Computed values

monoclinic TaNb$_3$Zr$_2$Ge$_4$ (Pm); LAK (remark: doubtful: it includes the strain energy of another functional's geometry); energy of mixing from Zr5TaGe4 and Nb5TaGe4 in the P4/m structure -12.93 meV/atom